Simulation summary

crystal	space group	system	lab value	theory	remark	result
HgZnSTe	R3m	-	-	r²SCAN	-	E$_{f}$ -0.36 eV per atom
RbSb2	Fd-3m	-	-	GGA-PBEsol	-	B$_{0}$ 36 GPa
PbBr$_{2}$	R$\bar{3}$m	-	-	GGA-PBE	-	electron band mass 0.45 m₀
double perovskite Rb$_{2}$AgSbCl$_{6}$	-	+2.4% biaxial strain in the (111) plane, other dimensions held	-	r²SCAN+D3(BJ)	-	electron band mass 0.37 m₀
Ni$_{2}$PAs	C2/m	at 6 GPa	-	GGA-PBEsol	-	Fermi-level density of states 0.422 states/eV per atom
GeSe$_{2}$	P$\bar{3}$m1	-	-	PBE+D3(BJ)	-	C13 23.71 GPa; C33 25.77 GPa; C44 10.47 GPa; ν (Hill average) 0.289
SiC	P63/mmc	+2% uniaxial strain along [11-20]	-	LDA	-	electronic DOS in a window of about ±0.2 eV centered on the Fermi energy 0.112 states/eV per atom; E$_{strain}$ 5.625 meV/atom; uniaxial stress σ (positive in tension) 10.71 GPa
B2 AlRh	Pm-3m	-	-	GGA-PBEsol	-	modulus of rigidity (Hill average) 96.05 GPa; Hill-averaged Young's modulus 249.9 GPa; C11 305.6 GPa; C12 160.7 GPa; C44 116.0 GPa; ħω_p (directional average) 4.913 eV
InGaAl2O6	R3	-	-	RPBE	-	electron band mass 0.29 m₀
TaGe	P63/mmc	at 4 GPa, started as wurtzite	-	PET-OMAD-S (machine-learned potential)	-	mean atomic volume 20.7 Å^3/atom
PbZnSSe	R3m	-	-	GGA-PBE	-	low-frequency dielectric constant 16.0
B$_{4}$Ge	R$\bar{3}$m	-	-	revPBE	-	mean atomic volume 9.9 Å^3/atom
YRu$_{3}$AlSi	P6$_{3}$/mmc	-	-	r²SCAN	-	electronic DOS in a window of about ±0.4 eV centered on the Fermi energy 0.905 states/eV per atom
PbZrO3	Amm2	+3% biaxial strain in the (100) plane	-	HSE06@PBE	-	calculated electronic band gap 3.67 eV
InGaN2	P3m1	-	-	GGA-PBEsol	-	length of lattice vector a 3.354 Å; cell length c 11.00 Å; density 6.586 g/cm³; nearest-neighbor distance averaged over all atoms 2.009 Å
SnSi2O6	C222	+3% biaxial strain in the (001) plane	-	GGA-PBEsol	-	d$_{max}$ from O to its first coordination shell 1.635 Å; strain perpendicular to the (001) plane -4.189 %
HfZr2SiO8	I-4	-	-	GGA-PBEsol	-	directional harmonic mean hole mass ⟨1/m$_{h}$*⟩⁻¹ 2.041 m₀
Sc$_{2}$GaAl$_{3}$N$_{6}$	Cm	-	-	GGA-PBEsol	doubtful	directional harmonic mean hole mass ⟨1/m$_{h}$*⟩⁻¹ 2.599 m₀
Ag$_{4}$In$_{2}$SnSb	Pmm2	-	-	LAK	doubtful: it relaxed to a cell whose proportions differ from the given one's by over 8%	mean atomic volume 24.3 Å^3/atom
ZnCl$_{2}$	R$\bar{3}$m	-	-	rVV10	without LO-TO splitting	highest optical phonon frequency at Γ 248 cm-1
Ag$_{2}$InGaS$_{4}$	I$\bar{4}$	-0.8% uniaxial strain along [001]	-	GGA-PBE	-	length of lattice vector a 5.864 Å; cell length c 10.98 Å; density 4.649 g/cm³; nearest-neighbor distance averaged over all atoms 2.404 Å; minimum first-shell coordination distance d$_{min}$ of Ga 2.317 Å; d$_{max}$ from Ga to its first coordination shell 2.317 Å
CoMg$_{2}$	P$\bar{3}$m1	-	-	LDA	-	electronic DOS in a window of about ±0.2 eV centered on the Fermi energy 1.012 states/eV per atom; average Fermi velocity 2.815 10⁵ m/s; electron spin polarization in an energy window around E$_{F}$ -61.06 %; highest spin magnetic moment among all atomic sites 1.288 Bohr magnetons
TiCo$_{2}$Al	P4/mmm	-1% biaxial strain in the (001) plane	-	SevenNet-l3i5 (machine-learned potential)	-	mean atomic volume 12.4 Å^3/atom
KSrZrNbO6	P4/nmm	+2.25% biaxial strain in the (001) plane	-	r²SCAN	doubtful: two programs disagree under PBEsol	E$_{strain}$ 16.21 meV/atom
LuNi$_{2}$Si$_{2}$	I4/mmm	on the lattice of LuPt2Si2	-	WC	-	electronic DOS in a window of about ±0.2 eV centered on the Fermi energy 0.638 states/eV per atom
LaScTa2Se8	Cm, No. 8	-	-	GGA-PBE	-	density 5.718 g/cm³; nearest-neighbor distance averaged over all atoms 2.543 Å; length of lattice vector a 19.19 Å; unit-cell edge length b 5.082 Å; cell length c 7.049 Å; β (conventional cell) 95.74 deg
SnF2	P41212	+1.6% uniaxial strain along [100], other dimensions held	-	GLLB-SC	-	calculated electronic band gap 5.36 eV
wurtzite CdO	P63mc	-	CdO (rock salt, Fm-3m): density 8.2386 g/cm³ (300 K, X-ray density)	GGA-PBEsol	-	density 6.573 g/cm³; nearest-neighbor distance averaged over all atoms 2.189 Å; length of lattice vector a 3.635 Å; cell length c 5.670 Å; mean Cd-site bond distance (CN = 4) 2.195 Å
In5GaN6	P31m	-	-	r²SCAN	-	calculated electronic band gap 0.42 eV
FeCl$_{3}$	-	freestanding sheet	-	LDA	not the ground state	workfunction 6.61 eV
Sr3Ti2HfO9	P4/mmm	-	-	rev-vdW-DF2+U	-	calculated electronic band gap 2.30 eV
PbHgS2	P3m1	-	-	LDA	-	calculated electronic band gap 0.66 eV